First-principles data

adsorbate-free Cu(111), surface Cu atom (bonded to 9 Cu, and to As of the adsorbate; level with the adsorbate-free surface's top heavy atom; one of 3 alike) beside reacted AsCl3 (split into As (on Cu) and 3 × Cl (on Cu)), θ = 1.14 nm⁻²
functional: RPBE ΔSCF on r²SCAN+rVV10 geometries
remark: its lab check passed, but had no case like this; other products may be lower
EB(Cu 2p3/2) (EF = 0, calibrated to one experimental line): 932.93 eV
Cu 2p3/2 CLS relative to the substrate component: 0.12 eV